crystal & symmetry & system & method & remark & result \\
\hline
monoclinic YSc5Ga2N8 & Cm, #8 & substitutional silicon on the gallium site (Si_Ga) (6-fold site), 1/6 substitution & r²SCAN+D3(BJ) & - & theoretical largest spacing between adjacent energy levels near the Fermi level 0.995 eV; theoretical E_LUMO − E_HOMO 0.000 eV \\
monoclinic Ta2WV3C6 & C2/m, #12 & neutral missing tantalum atom (Va_Ta), 24-atom supercell & r2SCAN meta-GGA & - & average outward breathing displacement of the defect's nearest neighbours 0.008 Å; largest displacement of a host atom 0.173 Å \\
triclinic Zr3S5Se & P1, #1 & substitutional iodine on the selenium site (I_Se), 1/4 substitution & MACE-MPA-0+D3(BJ) (machine-learned potential) & - & ΔE_sub -0.35 eV \\
orthorhombic Zr3HfTi2Pd6 & Cmmm, #65 & - & DFT (PBEsol) & - & B0 154 GPa \\
Ni3Sn & P63/mmc & Lu substituting for Sn, 1 in 6 & HSE06 hybrid DFT & - & ΔE_sub -0.42 eV \\
tetragonal Cr8Co & I4/mmm, #139 & - & MACE-MPA-0 (machine-learned potential) & - & B0 177 GPa \\
triclinic SrPtAu11 & P-1, #2 & - & DFT (PBEsol) & - & DOS near EF (about ±0.4 eV) 0.292 states/eV per atom \\
orthorhombic CdSnBiSb & I2_12_12_1, #24 & - & r2SCAN meta-GGA & - & density ρ 6.387 g/cm³; mean nearest-neighbour distance 2.852 Å; a 6.581 Å; lattice parameter b 6.714 Å; length of lattice vector c 13.22 Å; mean Bi–neighbor distance (4 nearest neighbors) 2.916 Å \\
Ir3Cu & C2/m & neutral Ir vacancy (next to 4 Cu and 8 Ir), 36-atom cell & BEEF-vdW & - & DOS near EF (about ±0.4 eV) 1.002 states/eV per atom \\
hexagonal ScAuGa & P-62m, #189 & substitutional zinc on the gallium site (Zn_Ga), x_Zn = 16.7% & r²SCAN+SOC & doubtful & DOS near EF (about ±0.4 eV) 0.324 states/eV per atom \\
orthorhombic Cd2ZnO3 & Imm2, #44 & substitutional antimony on the cadmium site (Sb_Cd), 1/10 substitution & HSE06 hybrid DFT & - & theoretical largest spacing between adjacent energy levels near the Fermi level 1.306 eV; theoretical E_LUMO − E_HOMO 0.000 eV \\
tetragonal AuIn8(100) surface & I4/mmm, #139 & 4.9 Å slab & r2SCAN meta-GGA & - & mean nearest-neighbour distance 3.059 Å; slab thickness d between the centres of the outermost atoms 3.276 Å; shortest interatomic distance 2.987 Å \\